Calculated properties

Within r2SCAN on r2SCAN+rVV10 geometries, a surface Co atom (bonded to 9 Co, and to W of the adsorbate; level with the adsorbate-free surface's top heavy atom; one of 2 alike) beside the adsorbed product of the step W(CO)5* → W(CO)4* + CO* (earlier: W(CO)6 dissociates at its bond to CO) on uncovered (0001) face of cobalt (θ = 1.19 nm⁻²) (remark: the product may have lower forms) is found to have a Bader effective charge of cobalt in the ground state of -0.12 e, a final-state Bader charge of Co, including the core-hole charge of -0.20 e, a ground-state μ_spin(Co) of 1.79 μ_B, a local spin moment m_s(Co) with the core hole present of 0.45 μ_B and a range of initial-state Co 2p3/2 core-level shifts among like atoms (max − min) of 0.05 eV.
Within HSE06 on r2SCAN geometries, a Zn atom (bonded to 5 O; 3.93 Å from the defect) at an O vacancy (charge 0; the missing O was bonded to 1 Ga and 2 Zn; nearest metals Ga at 1.5 Å, Zn at 1.5 Å, Zn at 1.9 Å, Ga at 3.0 Å and Zn at 3.3 Å) in a-Ga-Zn-O (cation ratio Ga:Zn = 1:2) (remark: such values missed their lab check; a learned potential made the glass) is found to have a ⁶⁷Zn quadrupolar coupling constant C_Q of 28.3 MHz.
A surface Ga atom (bonded to 4 O, and to F of the adsorbate; 1.9 Å below the adsorbate-free surface's top heavy atom) beside reacted HF (split into F (on Ga) and H2O (with OH from the slab, with no bond to the surface)) on hydroxylated (010) face of beta-Ga2O3 bearing 5.8 terminal and 5.8 bridging OH groups per square nanometer (θ = 0.73 nm⁻²) was studied in r2SCAN ΔSCF on r2SCAN+rVV10 geometries (remark: its lab check passed, but had no case like this; its calibration, in a metal, may not carry over; other products may be lower), where its Ga 2p3/2 binding energy (referenced to the vacuum level of the adsorbate-free surface, calibrated to one measured line) equals 1122.84 eV.
the ligand redistribution In(CH3)3(g) + GeH4(g) → InH(CH3)2(g) + GeH3CH3(g) was studied in PW6B95-D3(BJ)//ωB97X-D3(BJ) (remark: not checked against measurements), where its enthalpy of reaction at 298 K equals -7.5 kJ/mol.
O_i point defect near the SiO2-on-Si3N4 interface (within amorphous SiO2, 0.5 Å off interface 2, attached to 2 Si in charge state q = +2, to 2 Si in charge state q = -2) was studied in HISS (remark: one site in one model; shallow levels aren't counted; includes a wider rearrangement of the stack; the defect moves or rebonds away from this site; its depth differs with its charge), where its q(E_F = E_VBM), a-Si3N4 equals 2 e and its stable charge state at the CBM of amorphous Si3N4 equals -2 e.
the attack of HF on Si(OH)3-OSn(OH)3 (a cluster representing tin silicate) that breaks the Si–O bond in water (explicit solvation by 3 further H2O, 1 mol dm⁻³ etchant, by an associative mechanism) was studied in ωB97M-V/SMD//B3LYP-D4 (remark: this method missed its lab check; the metal has fewer neighbors than in many solids, so may react far more easily than its film; the metal may hold too few waters; forms with a further bridge, which can be much lower, were left out), where its gas-phase electronic energy term in the Gibbs free energy barrier ΔG‡ at 25 °C equals -14.3 kJ/mol, its zero-point correction to the Gibbs free energy barrier at 25 °C equals -3.5 kJ/mol, its thermal correction to ΔH‡ at 25 °C (ZPE not included) equals -5.3 kJ/mol and its entropic contribution (−TΔS‡) to the Gibbs free energy of activation at 25 °C equals 11.5 kJ/mol.
Within HSE06 on r2SCAN geometries, a Ga atom (bonded to 5 O; 3.78 Å from the defect) at interstitial H (charge +1; as a hydroxyl; nearest metals Ga at 2.4 Å, In at 2.6 Å, In at 2.7 Å, In at 3.4 Å and In at 3.6 Å) in a-In-Ga-O (cation ratio In:Ga = 3:1) (remark: such values missed their lab check; a learned potential made the glass) is found to have a ⁷¹Ga C_Q of -23.9 MHz.
Within r²SCAN, the Al_{Ge}–H_{i} pair in rutile germanium dioxide (charge 0, C1 symmetry, local vibrational mode: the 4th highest of 4, in a phonon gap) (remark: may lie within the host's longitudinal optical band) is found to have a squared amplitude of the normalised mass-weighted eigenvector on one O atom at a distance of 1.89 Å from the defect Al of 0.02 and a vibration angle of the defect's Al atom with respect to the c-axis of 27 °.
the reaction Al(N(CH3)2)3* → Al(N(CH3)2)2* + N(CH3)2* on Al/Sc-terminated Al3Sc(111) precovered with 3.4 N(CH3)2 per nm² (2.03 nm² cell) was studied in rev-vdW-DF2 (remark: this method missed its lab check on clean surfaces' barriers; the layer rearranges into a higher form than its reference, and a lower one may exist), where its transition-state energy relative to the adsorbed reactant equals 0.55 eV.
Within HSE, the N_Si point defect near the SiO2/Si(001) interface (d = 1.4 Å into Si from interface 2, 4 bonded Si neighbours) (remark: one site in one model; this method missed its lab check) is found to have an effective correlation energy U (negative for negative-U behavior), charge state 0 of 0.76 eV.
Within PBE0-D3(BJ)/SMD//B3LYP-D4, the aqueous cleavage of the Si-O bond of Si(OSiH3)(CH3)2-OSiH3 (a cluster model of a low-k organosilicate) by two HF (3 further explicit waters, etchant at 1 mol/L, its parts already together, direct path with no adduct) (remark: this method missed its lab check) is found to have a largest free energy barrier at 25 °C measured from the reactants or any preceding minimum of 82.9 kJ/mol and a log10 of the per-bond transition state theory rate in s⁻¹ at 25 °C with 1 M preformed etchant complex of -1.7.
Within PBE0-D3(BJ)/SMD//B3LYP-D4, the aqueous cleavage of the Ge-Si bond of Ge(OH)2-Si on an edge of a ten-atom cage cut from silicon and capped with H, as on a (100) face, with Si elsewhere (a cluster model of SiGe) by OH⁻ (explicit solvation by 3 further H2O, 1 mol dm⁻³ etchant, by an associative mechanism) (remark: this method missed its lab check; no saddle was found, so a constrained structure stands in for it) is found to have a Gibbs free energy of TS2 (Ge–Si bond cleavage) relative to the separated reactants at 25 °C of 55.8 kJ/mol.
An O atom (bonded to 1 In and 3 Zn at 1.89 to 2.29 Å) in amorphous In-Ga-Zn oxide (In:Ga:Zn = 5:1:6) (defect-free, quenched sample 5) was studied in r2SCAN with semicore states (remark: such values missed their lab check; a learned potential made the glass), where its ¹⁷O C_Q equals 2.47 MHz.
Within optB88-vdW//rev-vdW-DF2, the elementary reaction Mo(C6H6)(CO)3(ads) → Mo(cyclo[CCHCHCHCHCH])(CO)3(ads) + H(ads) on Mo(110) bearing 1.7 pre-adsorbed C6H6 per nm² (supercell area of 1.75 nm²) (remark: the same calculation in rev-vdW-DF2 missed its lab check on clean surfaces' barriers; the barrier may be too high, as the path starts above the reactants' lowest state) is found to have a transition-state energy relative to the adsorbed reactant of 2.19 eV and an E_TS relative to the gas-phase reactant of -2.99 eV.
gaseous In(SH)2 (name: bis(sulfanyl)indium) was studied in binary-encounter-Bethe (BEB) theory on G0W0 levels//ωB97X-D3(BJ) (remark: not checked against measurements), where its total electron-impact ionization cross section at 70 eV equals 13.2 Å², its total electron-impact ionization cross section at 100 eV equals 12.4 Å², its total electron-impact ionization cross section at 200 eV equals 9.57 Å², its total electron-impact ionization cross section at 500 eV equals 5.57 Å² and its total electron-impact ionization cross section at 1000 eV equals 3.38 Å².
Within r2SCAN+rVV10, Y-doped m-HfO2 (P21/c), 6.25 cat% Y, with 1.56% compensating O vacancies (epitaxially strained to the (001) plane of the polar phase at 0% biaxial strain, in its own lowest-energy orientation, single Hf30Y2O63 SQS) (remark: not checked against measurements) is found to have a ΔE vs. polar Pca21 film of -27.4 meV per formula unit.
tetragonal (P42/nmc) Hf0.5Zr0.5O2 with Ga on 12.5% of the cation sites and compensating vacancies on 3.12% of the O sites (clamped to the polar phase's (111) plane at 0% biaxial strain, in its own lowest orientation, one quasi-random Hf14Zr14Ga4O62 cell) was studied in r2SCAN+rVV10 (remark: this method missed its lab check; the tetragonal cell is distorted, and is tetragonal only on average), where its ΔE vs. polar Pca21 film equals -28.9 meV per formula unit.
Within G0W0@ωB97X-D3(BJ)//ωB97X-D3(BJ), gaseous Sc(NCO)3 (name: tris(isocyanato)scandium) (remark: not checked against measurements) is found to have an ionisation energy of occupied level 1, counted from the highest, degenerate levels grouped of 11.0 eV, an ionisation energy of occupied level 2, counted from the highest, degenerate levels grouped of 11.5 eV, an ionisation energy of occupied level 3, counted from the highest, degenerate levels grouped of 15.8 eV, an ionisation energy of occupied level 4, counted from the highest, degenerate levels grouped of 16.0 eV, an ionisation energy of occupied level 5, counted from the highest, degenerate levels grouped of 16.6 eV and an ionisation energy of occupied level 6, counted from the highest, degenerate levels grouped of 17.7 eV.
Within B3LYP-D4/C-PCM, the ZnSe model cluster Zn(OH)(H2O)2-SeH at the first transition state of its zinc–selenium bond cleavage by HBr in aqueous medium (3 further explicit waters, etchant at 1 mol/L, its parts already together, a path on which the metal first binds the new group; at this point: Zn-Br forms) is found to have an interatomic distance r(Zn-Se) for the bond to the departing group of 2.391 Å, an abs(ν_imag) of 48 cm^-1, a r(Zn–Br, forming) of 3.114 Å and an angle between the forming bond and the leaving-group bond of 89 °.
Within r2SCAN+rVV10, the reaction Al-O + H2S → Al-SH + H-O of one molecule with one Al-O bond in vitreous LaAlO3 (at one 1.8 Å bond picked for a low transition state and for a low product, with the attacked Al bonded to 4 O, and the leaving O to 1 Al and 2 La at angles of 105° and 107° to the bond) (remark: this method missed its lab check on reaction energies; a learned potential made the glass; other bonds change too; the search is unsure in glasses with a metal; the molecule falls apart with no barrier; the attacked bond doesn't fully break; includes a lasting rearrangement of the glass) is found to have a Δ_rE relative to the infinitely separated molecule and glass, negative if exoergic of 0.05 eV.
The etch step *TiCl + HCl(g) → *TiCl-Cl + H (on 1 O) (HCl splitting its H-Cl bond; once the site has reacted with 1 HCl) on clean TiO2(110) (rutile) (1.15 nm² supercell) was studied in RPBE//r2SCAN+rVV10 (remark: not checked against measurements; other bonds change too; sensitive to the slab's thickness), where its reaction energy with the separated reactants as the zero of energy equals -0.38 eV.
a single Ag atom adsorbed on Pt(111) at a biaxial strain of −1.5% was studied in GGA-PBEsol (remark: the same calculation in r2SCAN+rVV10 missed its lab check on metal adatoms), where its adatom adsorption energy, E_ads = E(slab+atom) − E(slab) − E(atom) equals -2.833 eV.
the reaction C2H5* → C2H4* + H* on Al-terminated Al3Ta(110) precovered with 4.3 C2H5 per nm² (supercell area of 1.4 nm²) was studied in RPBE//rev-vdW-DF2 (remark: not checked against measurements), where its reaction energy with each species adsorbed separately equals -0.24 eV.
Within r2SCAN-D4/SMD//B3LYP-D4, the breaking of the W-O bond in a cluster model of WO3, WO2(OH)-OWO2OH, by aqueous H2O2 along a pathway that preserves the latter's O-O bond (1 M etchant, 3 more waters treated explicitly, bond from the metal to the incoming group forms first) (remark: this method missed its lab check; the metal has fewer neighbors than in many solids, so may react far more easily than its film; the metal may hold too few waters; ωB97M-V's barriers on metals are below measured ones; forms with a further bridge, which can be much lower, were left out) is found to have a largest free energy barrier at 25 °C measured from the reactants or any preceding minimum of 48.9 kJ/mol and a decadic logarithm of the Eyring–Polanyi rate per bond in s⁻¹ at 25 °C with etchant at 1 mol dm⁻³ of 4.2.